DFT results

## Hf4BN3 (Pm-3m), dilute Ta solute
r2SCAN meta-GGA results
heat of solution of Ta: 0.77 eV
heat of solution of Ta at saturation: 1.12 eV
change of volume by one atom of Ta: -2.7 Å³